1. Si, As_{Si}–Pt_{Si} complex, charge 0, spin 1/2, about Cs symmetry, nucleus: Si with 4 Si at 2.35 to 2.39 Å, 3.79 Å from the atom with the most spin, mean of 2 alike: r2SCAN on HSE06 geometries Voronoi spin population of the atom 0.024 electrons